Cu (111), bare, reaction Si(nBu)(OH)3 → C4H11O3Si* + H* (by C-H scission; Si(nBu)(OH)3 = butyltrihydroxysilane), 0.88 nm² cell
functional: r2SCAN+rVV10
remark: crowded by its periodic images
Bader atomic charge of the Cu atom taking part in the reaction, at the transition state: 0.16 e
Bader atomic charge of the C atom taking part in the reaction, at the transition state: -0.94 e
Bader atomic charge of the H atom taking part in the reaction, at the transition state: -0.13 e